First-principles data

| Formula | Symmetry | Case | Method | Remark | Result |
|---|---|---|---|---|---|
| 2H-TaSe2 | P63/mmc, hexagonal | point defect Ge_Ta, 1 in every 8 substituted | HSE06+D3(BJ) | doubtful: the cells may differ in a second way, such as a distortion that only some of them made, so their differences needn't come from the stated change | average DOS within approximately ±0.4 eV of the Fermi level 0.407 states/eV per atom |
| Bi2S3O12 | C2/c | P substituting for O (site 3 of 6), 1 in 24 | SCAN+rVV10 | - | net spin magnetization integrated over the cell 1 Bohr magnetons; maximum spin magnetic moment on a single atom 0.391 Bohr magnetons |
| BaPdAs (11-20) | P-6m2, hexagonal | film thickness 6.5 Å | TM | - | workfunction 3.0 eV |
| Ga2MnWO8 | Cmmm, orthorhombic | point defect Hg_Ga, 1 in every 8 substituted | r²SCAN-L | doubtful | net spin magnetization integrated over the cell 11 Bohr magnetons |
| CaSiN2 | I-42d | (110) surface, 5.5 Å film | HSEsol | - | electron affinity χ 1.5 eV |
| ScTi2Co3 | P4/mmm | - | DFT (PBEsol) | - | C13 138.9 GPa; C33 215.1 GPa; C44 61.15 GPa; maximum spin magnetic moment on a single atom 0.564 Bohr magnetons; Poisson's ratio (Hill) 0.343; longitudinal sound velocity v_l (polycrystalline) 5.694 km/s |
| Ru3Ir2NiAl2 | P4/mmm, tetragonal | - | SevenNet-0 (machine-learned potential) | - | V/N 14 A^3/atom |
| AgHg2GaSe3S | Cm, monoclinic | - | DFT (PBEsol) | - | V/N 26 A^3/atom |